Calculated properties

Compound; Symmetry; System; Functional; Remark; Result
Pt2Ag3; Immm, no. 71; -; DFT-r2SCAN; -; "theoretical density 14.52 g/cm³; mean nearest-neighbour distance 2.784 angstrom; length of lattice vector a 2.798 angstrom; b 4.152 angstrom; lattice parameter c 14.05 angstrom; mean distance d_avg of the 12 nearest atoms from the Pt site 2.846 angstrom"
delafossite YCuO2; R-3m; -1% uniaxial strain along [11-20]; DFT-HSE06; -; theoretical minimum direct band gap 4.016 eV
YCu3Al2; Cmmm; -; SCAN; doubtful: it includes the strain energy of another functional's geometry; ΔHf -0.5 eV/atom
RuCu4Al5; P4/m; -; DFT-PBEsol; -; bulk modulus K 150 GPa